First-principles data

| Formula | Case | Theory | Remark | Result |
|---|---|---|---|---|
| CdTe (F-43m) with As on 1.56% of the Te sites (2.3×10²⁰ cm⁻³) | periodic array of neutral dopants, at the undoped r2SCAN+rVV10 lattice, no spin-orbit coupling | LAK on r²SCAN geometries | not checked against measurements | number of free holes per dopant 1 |
| c-BN:Be (F-43m) with Be_B on 1.56% of B sites, 1.3×10²¹ cm⁻³ | periodic dopants in the neutral charge state, lattice vectors of the r2SCAN-relaxed undoped host, spin-orbit effects omitted | LAK on r²SCAN geometries | not checked against measurements | number of free holes per dopant 1 |
| InAlP2:C (space group P-4m2) with C substituting 3.12% of P, [C_P] = 6.8×10²⁰ cm⁻³ | ordered alloy, periodic dopants in charge state q = 0, undoped lattice parameters from r2SCAN, w/o SOC | TASK on r²SCAN geometries | not checked against measurements | number of free holes per dopant 1 |
| ZnSe (F-43m) with N on 6.25% of the Se sites (1.4×10²¹ cm⁻³) | periodic array of neutral dopants, at the undoped r2SCAN lattice, no spin-orbit coupling | DFT (r2SCAN) | not checked against measurements | number of free holes per dopant 1 |
| F-43m SiGe containing 7.3×10²⁰ cm⁻³ of Zn_Ge defects (3.12% of Ge sites) | ordered alloy, periodic dopants in charge state q = 0, undoped lattice parameters from r2SCAN, w/o SOC | DFT (r2SCAN) | not checked against measurements | number of free holes per dopant 2 |
| F-43m CdTe containing 2.3×10²⁰ cm⁻³ of Na_Cd defects (1.56% of Cd sites) | periodic dopant array, charge state q = 0, cell fixed to the undoped r2SCAN+rVV10 lattice, no SOC | TASK on r²SCAN geometries | not checked against measurements | number of free holes per dopant 1 |
| 2H-MoTe2 (space group P63/mmc) with Ta replacing 4.17% of the Mo atoms (5.4×10²⁰ cm⁻³) | bulk layered material, ordered neutral dopants, lattice constants fixed at pristine r2SCAN+rVV10 values, SOC neglected | HSE06 on r²SCAN+rVV10 geometries | not checked against measurements | number of free holes per dopant 1; calculated band gap of the undoped host 1.180 eV |
| F-43m AlP containing 7.6×10²⁰ cm⁻³ of Cd_Al defects (3.12% of Al sites) | periodic dopants in the neutral charge state, lattice vectors of the r2SCAN-relaxed undoped host, spin-orbit effects omitted | HSE06 on r²SCAN geometries | not checked against measurements; one dopant per cell can't show mixed charge states | number of free holes per dopant 1 |
| F-43m AlAs containing 6.8×10²⁰ cm⁻³ of Si_As defects (3.12% of As sites) | periodic dopants in the neutral charge state, lattice vectors of the r2SCAN-relaxed undoped host, spin-orbit effects omitted | LAK on r²SCAN geometries | not checked against measurements | number of free holes per dopant 1 |
| 2H-WSe2 (P63/mmc) with Sb on 6.25% of the Se sites (2.0×10²¹ cm⁻³) | bulk layered crystal, periodic array of neutral dopants, at the undoped r2SCAN+rVV10 lattice, no spin-orbit coupling | HSE06 on r²SCAN+rVV10 geometries | not checked against measurements | number of free holes per dopant 1; calculated band gap of the undoped host 1.496 eV |
| F-43m ZnTe containing 5.6×10²⁰ cm⁻³ of Na_Zn defects (3.12% of Zn sites) | periodic dopant array, charge state q = 0, cell fixed to the undoped r2SCAN+rVV10 lattice, no SOC | LAK on r²SCAN geometries | not checked against measurements | number of free holes per dopant 1 |
| InSb (F-43m) with Be on 3.12% of the In sites (4.5×10²⁰ cm⁻³) | periodic array of neutral dopants, at the undoped r2SCAN+rVV10 lattice, no spin-orbit coupling | DFT (r2SCAN) | not checked against measurements | number of free holes per dopant 1 |